Calculated properties

## orthorhombic TaMo₃ (space group Immm, No. 71), -1% uniaxial strain parallel to [001]
DFT-r2SCAN results
lattice constant a: 3.194 Å
unit-cell parameter b: 4.529 Å
cell length c: 8.927 Å
ρ: 12.06 g/cm3
mean distance to the closest neighbouring atom: 2.730 Å
shortest Ta nearest-neighbour distance: 2.771 Å

## Ge2TeSe (space group P4/mmm), +1% uniaxial strain along [110]
r²SCAN+rVV10 results
lattice constant a: 4.108 Å
cell length c: 5.782 Å
ρ: 5.989 g/cm3
mean distance to the closest neighbouring atom: 2.890 Å
shortest Te nearest-neighbour distance: 2.890 Å
longest center-to-vertex distance in the Te coordination polyhedron: 2.919 Å

## orthorhombic ordered Ta₀.₂₅Nb₀.₇₅W₀.₅Mo₁.₅ (space group Immm, No. 71), at 3 GPa
DFT-r2SCAN results
lattice constant a: 4.530 Å
unit-cell parameter b: 8.962 Å
cell length c: 9.574 Å
ρ: 11.99 g/cm3
mean distance to the closest neighbouring atom: 2.738 Å
shortest Nb nearest-neighbour distance: 2.735 Å

## cubic Pd₄Mg₃Al (space group Im-3m, No. 229)
DFT-r2SCAN results
lattice constant a: 6.239 Å
ρ: 7.188 g/cm3
mean distance to the closest neighbouring atom: 2.701 Å

## monoclinic ScRhCoSi₂ (space group C2, No. 5), +1% uniaxial strain parallel to [100]
DFT-r2SCAN results
lattice constant a: 5.535 Å
unit-cell parameter b: 16.37 Å
cell length c: 5.550 Å
ρ: 6.010 g/cm3
mean distance to the closest neighbouring atom: 2.396 Å
shortest Si nearest-neighbour distance: 2.222 Å

## tetragonal BaNdMn₂O₆ (space group P4/mmm, No. 123)
DFT-PBEsol results
lattice constant a: 3.846 Å
cell length c: 7.701 Å
ρ: 7.107 g/cm3
mean distance to the closest neighbouring atom: 2.068 Å

## orthorhombic SrFeN₂ (space group Cmce, No. 64)
DFT-r2SCAN results
lattice constant a: 5.519 Å
unit-cell parameter b: 10.97 Å
cell length c: 7.356 Å
ρ: 5.114 g/cm3
mean distance to the closest neighbouring atom: 1.953 Å
shortest Fe nearest-neighbour distance: 1.738 Å

## HfTiNi2Ge4 (space group P4mm)
DFT-r2SCAN results
lattice constant a: 3.746 Å
cell length c: 8.631 Å
ρ: 8.696 g/cm3
mean distance to the closest neighbouring atom: 2.533 Å